## CaAg4ZnGa2 in No. 166
r2SCAN results
imaginary part of the interband dielectric function at 3 eV: 10
imaginary part of the interband dielectric function at 5 eV: 3.4

## ScMgPd in I4mm
r2SCAN results
imaginary part of the interband dielectric function at 0.5 eV: 49
imaginary part of the interband dielectric function at 0.75 eV: 57
imaginary part of the interband dielectric function at 1 eV: 41
imaginary part of the interband dielectric function at 1.25 eV: 26
imaginary part of the interband dielectric function at 1.5 eV: 21
imaginary part of the interband dielectric function at 2 eV: 13

## Hf2O in Pnnm
r2SCAN results
imaginary part of the interband dielectric function at 3 eV: 11
imaginary part of the interband dielectric function at 5 eV: 9.6

## NbMo14Cr in P4/mmm
r2SCAN results
imaginary part of the interband dielectric function at 3 eV: 23
imaginary part of the interband dielectric function at 5 eV: 19

## Nb2IrAu in No. 123
r2SCAN results
imaginary part of the interband dielectric function at 3 eV: 19
imaginary part of the interband dielectric function at 5 eV: 13

## NaBa3Si23 in Pm-3n
r2SCAN results
imaginary part of the interband dielectric function at 3 eV: 19
imaginary part of the interband dielectric function at 5 eV: 12

## MgZn2Ga7 in No. 65
r2SCAN results
imaginary part of the interband dielectric function at 3 eV: 12
imaginary part of the interband dielectric function at 5 eV: 2.4

## MgFe2RuC in No. 123
r2SCAN results
imaginary part of the interband dielectric function at 3 eV: 15
imaginary part of the interband dielectric function at 5 eV: 7.5

## zirconium monosulfide in No. 194
r2SCAN results
imaginary part of the interband dielectric function at 0.5 eV: 48
imaginary part of the interband dielectric function at 0.75 eV: 40
imaginary part of the interband dielectric function at 1 eV: 34
imaginary part of the interband dielectric function at 1.25 eV: 28
imaginary part of the interband dielectric function at 1.5 eV: 24
imaginary part of the interband dielectric function at 2 eV: 17

## Ca2Cu3Si in No. 8
r2SCAN results
imaginary part of the interband dielectric function at 0.5 eV: 44
imaginary part of the interband dielectric function at 0.75 eV: 43
imaginary part of the interband dielectric function at 1 eV: 35
imaginary part of the interband dielectric function at 1.25 eV: 29
imaginary part of the interband dielectric function at 1.5 eV: 26
imaginary part of the interband dielectric function at 2 eV: 19

## TiVZn2 in No. 123
r2SCAN results
imaginary part of the interband dielectric function at 3 eV: 14
imaginary part of the interband dielectric function at 5 eV: 5.6

## Ca2BiS in R-3m
r²SCAN+rVV10 results
imaginary part of the interband dielectric function at 3 eV: 3.7
imaginary part of the interband dielectric function at 5 eV: 7.2

## LaPtAs in No. 109
r2SCAN results
imaginary part of the interband dielectric function at 3 eV: 13
imaginary part of the interband dielectric function at 5 eV: 9.0

## MgPdPt in No. 194
r2SCAN results
imaginary part of the interband dielectric function at 3 eV: 11
imaginary part of the interband dielectric function at 5 eV: 5.7

## La2AgZn in Fm-3m
r2SCAN results
imaginary part of the interband dielectric function at 3 eV: 6.9
imaginary part of the interband dielectric function at 5 eV: 7.8

## Ti4GaP in No. 124
r2SCAN results
imaginary part of the interband dielectric function at 0.5 eV: 66
imaginary part of the interband dielectric function at 0.75 eV: 48
imaginary part of the interband dielectric function at 1 eV: 36
imaginary part of the interband dielectric function at 1.25 eV: 30
imaginary part of the interband dielectric function at 1.5 eV: 27
imaginary part of the interband dielectric function at 2 eV: 22

## NdAuAl in No. 62
r2SCAN results
imaginary part of the interband dielectric function at 3 eV: 9.2
imaginary part of the interband dielectric function at 5 eV: 7.9

## SrAg2Sn2 in No. 129
r2SCAN results
imaginary part of the interband dielectric function at 0.5 eV: 53
imaginary part of the interband dielectric function at 0.75 eV: 33
imaginary part of the interband dielectric function at 1 eV: 32
imaginary part of the interband dielectric function at 1.25 eV: 18
imaginary part of the interband dielectric function at 1.5 eV: 10
imaginary part of the interband dielectric function at 2 eV: 6.3

## NbNiCuAl in No. 216
r2SCAN results
imaginary part of the interband dielectric function at 0.5 eV: 6.2
imaginary part of the interband dielectric function at 0.75 eV: 17
imaginary part of the interband dielectric function at 1 eV: 32
imaginary part of the interband dielectric function at 1.25 eV: 29
imaginary part of the interband dielectric function at 1.5 eV: 19
imaginary part of the interband dielectric function at 2 eV: 20

## PdPt4Zn2 in No. 166
r2SCAN results
imaginary part of the interband dielectric function at 3 eV: 11
imaginary part of the interband dielectric function at 5 eV: 6.1

## Sc2GaSi in No. 38
r2SCAN results
imaginary part of the interband dielectric function at 0.5 eV: 30
imaginary part of the interband dielectric function at 0.75 eV: 32
imaginary part of the interband dielectric function at 1 eV: 19
imaginary part of the interband dielectric function at 1.25 eV: 11
imaginary part of the interband dielectric function at 1.5 eV: 15
imaginary part of the interband dielectric function at 2 eV: 13

## YHgPb2 in No. 123
r2SCAN results
imaginary part of the interband dielectric function at 3 eV: 11
imaginary part of the interband dielectric function at 5 eV: 5.8

## Sc2Pt5Au in No. 55
r2SCAN results
imaginary part of the interband dielectric function at 3 eV: 21
imaginary part of the interband dielectric function at 5 eV: 8.2

## ZrTi2Pd3 in No. 123
r2SCAN results
imaginary part of the interband dielectric function at 3 eV: 11
imaginary part of the interband dielectric function at 5 eV: 11

## Y5Sc in No. 189
r2SCAN results
imaginary part of the interband dielectric function at 3 eV: 11
imaginary part of the interband dielectric function at 5 eV: 4.3

## HfTa3Co2 in No. 42
r2SCAN results
imaginary part of the interband dielectric function at 0.5 eV: 126
imaginary part of the interband dielectric function at 0.75 eV: 70
imaginary part of the interband dielectric function at 1 eV: 46
imaginary part of the interband dielectric function at 1.25 eV: 42
imaginary part of the interband dielectric function at 1.5 eV: 38
imaginary part of the interband dielectric function at 2 eV: 27

## Na2HfSnSe4 in P2/m
r²SCAN+rVV10 results
imaginary part of the interband dielectric function at 0.5 eV: 0.30
imaginary part of the interband dielectric function at 0.75 eV: 0.15
imaginary part of the interband dielectric function at 1 eV: 0.10
imaginary part of the interband dielectric function at 1.25 eV: 0.74
imaginary part of the interband dielectric function at 1.5 eV: 2.0
imaginary part of the interband dielectric function at 2 eV: 13

## Mg2RhIr in Fm-3m
r2SCAN results
imaginary part of the interband dielectric function at 3 eV: 8.5
imaginary part of the interband dielectric function at 5 eV: 5.4

## SrIrZn3 in No. 12
r2SCAN results
imaginary part of the interband dielectric function at 0.5 eV: 58
imaginary part of the interband dielectric function at 0.75 eV: 37
imaginary part of the interband dielectric function at 1 eV: 26
imaginary part of the interband dielectric function at 1.25 eV: 18
imaginary part of the interband dielectric function at 1.5 eV: 15
imaginary part of the interband dielectric function at 2 eV: 15

## Ba2Au3In4Ge in No. 115
r2SCAN results
imaginary part of the interband dielectric function at 0.5 eV: 96
imaginary part of the interband dielectric function at 0.75 eV: 63
imaginary part of the interband dielectric function at 1 eV: 38
imaginary part of the interband dielectric function at 1.25 eV: 26
imaginary part of the interband dielectric function at 1.5 eV: 22
imaginary part of the interband dielectric function at 2 eV: 16

## Ce4O4S3 in No. 55
r2SCAN results
imaginary part of the interband dielectric function at 3 eV: 5.9
imaginary part of the interband dielectric function at 5 eV: 2.1

## ordered Hf0.25Zr0.75 in No. 194
r2SCAN results
imaginary part of the interband dielectric function at 3 eV: 17
imaginary part of the interband dielectric function at 5 eV: 8.2